Calculated properties

Task: estimate the BEEF-vdW result for SrPb4Se2S3 in Immm.
Answer: formation energy -0.93 eV per atom